Calculated properties

Task: estimate the r2SCAN+rVV10 result for RhPd₄Ni₄ (I4/mmm).
Answer: net spin moment 0.68 μ_B/atom

Task: estimate the HSE06 result for a neutral missing Ti atom (site 2 of 2) in HfTi₄C₅ (I4/mmm) (periodic cell with 50 atoms) (remark: doubtful: the cell's symmetry or starting geometry may have kept it from a lower structure).
Answer: electronic density of states near the Fermi level (within about 0.4 eV) 0.161 states/eV per atom